Calculated properties

Formula; Symmetry; System; Method; Remark; Result
InGaZnO4; #10; substitutional hafnium on the indium site neighboring the gallium vacancy (HfIn–VGa), cation-ordered structure, In site coordinated by 6 O, average distance 2.19 Å, total magnetic moment 1 μB for q = -1 and 0 μB for q = -2; HISS; this method missed its lab check; "(−1/−2) CTL above the VBM 2.01 eV; (−1/−2) CTL below the CBM 2.03 eV"
ferroelectric LiNbO3; -; substitutional iridium on the lithium site (IrLi); r2SCAN with HSE06 band edges; "spin-orbit coupling matters here, and is left out; less sure for a partly filled d or f shell; the host's gap is unsure"; "(+4/+3) CTL above the VBM 1.88 eV; (+4/+3) CTL below the CBM 3.15 eV"
diamond cubic Si; Fd-3m; Ga on Si's site next to a vacancy of Si, in its lowest form at each charge; r²SCAN; the spin is unsure; "(0/−1) CTL above the VBM 0.46 eV; pressure coefficient of the energy separation from the VBM up to the (0/-1) level -5 meV/GPa; pressure derivative of the (0/-1) level depth below the conduction-band minimum -13 meV/GPa"
CuAu-ordered Ga0.5Al0.5As; -; substitutional phosphorus on the aluminum site (PAl), ordered alloy; DD-RSH-CAM; a charge may not be stable; "(0/−1) CTL above the VBM 1.90 eV; (0/−1) CTL below the CBM 0.11 eV"
cubic diamond (C); -; substitutional aluminum atom neighboring a substitutional magnesium atom (AlC–MgC), energetically preferred configuration in each charge state; DD-r2SCAN; -; "(+1/0) CTL above the VBM 1.00 eV; pressure coefficient of the energy separation from the VBM up to the (+1/0) level -3 meV/GPa; pressure derivative of the (+1/0) level depth below the conduction-band minimum 8 meV/GPa"
1T-HfS2; #164; substitutional lead on the hafnium site (PbHf); r2SCAN+rVV10 with HSE06 band edges; "spin-orbit coupling matters here, and is left out; a charge may not be stable"; "(−1/−2) CTL above the VBM 0.91 eV; (−1/−2) CTL below the CBM 0.94 eV"
cubic Y2O3; Ia-3; Ni on Y's site, on the Y site with 6 O neighbours at a mean 2.28 Å, net spin 1 μB at charge -2 and 0 μB at charge -3, in a metastable form at charge -2; DD-r2SCAN; it has rearranged away from the named sites; "(−2/−3) CTL above the VBM 6.27 eV; (−2/−3) CTL below the CBM 0.55 eV"
quartz (SiO2); #154; substitutional germanium on the silicon site neighboring a lithium interstitial (Ge(Si)–Li(i)), energetically preferred configuration in each charge state; DD-r2SCAN; not checked against measurements; "(+1/−1) CTL above the VBM 7.24 eV; pressure coefficient of the energy separation from the VBM up to the (+1/-1) level 98 meV/GPa; pressure derivative of the (+1/-1) level depth below the conduction-band minimum 31 meV/GPa"
cubic SrTiO3; Pm-3m; interstitial Pt; r2SCAN with HSE06 band edges; "a lower state may be missing; spin-orbit coupling matters here, and is left out; less sure for a partly filled d or f shell; a charge may not be stable; the host's gap is unsure"; "(+4/+3) CTL above the VBM 0.57 eV; (+4/+3) CTL below the CBM 2.76 eV; (+3/+2) CTL above the VBM 0.64 eV; (+3/+2) CTL below the CBM 2.69 eV"
α-Ga2O3; R-3c; interstitial Au; r2SCAN with HSE06 band edges; "a lower state may be missing; spin-orbit coupling matters here, and is left out; less sure for a partly filled d or f shell; an unsure finite-size correction; the host's gap may be too narrow; the guest may have taken a host atom's site"; "(+5/+4) CTL above the VBM 1.12 eV; (+5/+4) CTL below the CBM 3.51 eV; (+4/+3) CTL above the VBM 1.66 eV; (+4/+3) CTL below the CBM 2.98 eV"
3C-GaP; -; phosphorus vacancy (VP), spin magnetic moments of 0 and 1 μB in charge states +1 and 0, respectively; DD-r2SCAN; one charge is never the lowest (negative U); "(+1/0) CTL above the VBM 1.29 eV; (+1/0) CTL below the CBM 1.06 eV"
Fe substituting for Mo adjacent to V_Te in free-standing monolayer 2H-MoTe2; -; -; rev-vdW-DF2; such values missed their lab check; "(+1/0) CTL above the VBM -0.11 eV; (+1/0) CTL below the CBM 1.22 eV; vacuum-referenced (+1/0) charge transition level -5.19 eV; (0/−1) CTL above the VBM 0.50 eV; (0/−1) CTL below the CBM 0.60 eV; vacuum-referenced (0/-1) charge transition level -4.58 eV"
Si2N2O; #36; substitutional phosphorus on the silicon site (PSi), total spin moment of 1 μB in the -2 charge state and 0 μB in the -3 charge state, with a metastable structure in the -2 charge state; DD-r2SCAN; "it has rearranged away from the named sites; one charge is never the lowest (negative U)"; "(−2/−3) CTL above the VBM 6.66 eV; (−2/−3) CTL below the CBM 1.38 eV"
monoclinic HfO2; -; substitutional strontium on the hafnium site neighboring a lithium interstitial (Sr(Hf)–Li(i)), total spin moment of 1 μB in the 0 charge state and 0 μB in the -1 charge state, with a metastable structure in the -1 charge state; DD-r2SCAN; one charge is never the lowest (negative U); "(0/−1) CTL above the VBM 1.43 eV; (0/−1) CTL below the CBM 5.15 eV"
ordered Mg0.75Cd0.25Te; #215; substitutional potassium on the cadmium site (KCd), ordered alloy; HSE; "spin-orbit coupling matters here, and is left out; not converged with the cell's size; a lower state may be missing; a charge may not be stable; the host's gap may be too narrow; not checked against measurements"; "(+1/0) CTL above the VBM 0.05 eV; (+1/0) CTL below the CBM 2.70 eV"
Cu2O; #224; copper vacancy (VCu), total spin moment of 1 μB in the 0 charge state and 0 μB in the -1 charge state, with a metastable structure in the 0 charge state; DD-r2SCAN; -; "(0/−1) CTL above the VBM 0.44 eV; (0/−1) CTL below the CBM 1.71 eV"
rhombohedral perovskite LaAlO3; -; ruthenium interstitial (Ru(i)); r2SCAN with HSE06 band edges; "a lower state may be missing; less sure for a partly filled d or f shell; r2SCAN misplaces the host's 4f levels; a charge may not be stable; an unsure finite-size correction; the carriers may be the host's own; the host's gap may be too narrow"; "(+6/+5) CTL above the VBM 0.25 eV; (+6/+5) CTL below the CBM 5.06 eV"
β-Si3N4; -; substitutional carbon on the silicon site neighboring substitutional hafnium on the silicon site (CSi–HfSi), spin magnetic moments of 1 and 0 μB in charge states -1 and -2, respectively; r²SCAN; "it has rearranged away from the named sites; this method missed its lab check"; "(−1/−2) CTL above the VBM 3.28 eV; (−1/−2) CTL below the CBM 1.71 eV"
ZrSiO4; #141; substitutional lithium on the silicon site (LiSi); DD-RSH-CAM; -; "(0/−2) CTL above the VBM 3.22 eV; (0/−2) CTL below the CBM 4.77 eV; (−2/−3) CTL above the VBM 3.29 eV; (−2/−3) CTL below the CBM 4.71 eV"
luzonite Ga0.75Al0.25As; -; substitutional rhodium on the aluminum site (RhAl), ordered alloy; G₀W₀@r2SCAN + r2SCAN relaxation energies; "less sure for a partly filled d or f shell; a charge may not be stable; a lower state may be missing; not converged with the cell's size; not checked against measurements"; (+2/+1) CTL above the VBM 0.22 eV
an extra Au atom in amorphous SiO2; -; mean over cells' lowest sites; r²SCAN; "not checked against measurements; a learned potential made the glass; inside a band"; (+2/+1) CTL above the VBM -0.68 eV
substitutional defect Re_In in an unsupported InSe sheet one monolayer thick; -; -; r2SCAN+rVV10; such values missed their lab check; "(+2/+1) CTL above the VBM -0.26 eV; (+2/+1) CTL below the CBM 2.33 eV; vacuum-referenced (+2/+1) charge transition level -6.53 eV; (+1/0) CTL above the VBM 0.67 eV; (+1/0) CTL below the CBM 1.40 eV; vacuum-referenced (+1/0) charge transition level -5.60 eV"
m-ZrO2; -; substitutional nitrogen on the oxygen site neighboring substitutional nitrogen on the oxygen site (NO–NO), energetically preferred configuration in each charge state; HSE; "the spin is unsure; its two charges lie on unlike sites or axes; not checked against measurements"; "(+3/+2) CTL above the VBM 2.31 eV; pressure coefficient of the energy separation from the VBM up to the (+3/+2) level -6 meV/GPa; pressure derivative of the (+3/+2) level depth below the conduction-band minimum 2 meV/GPa"
interstitial La in amorphous Si4O5N2; -; mean over the most stable site of each cell; r²SCAN; "not checked against measurements; a learned potential made the glass"; "(+3/+1) CTL above the VBM 0.90 eV; (+1/0) CTL above the VBM 3.55 eV"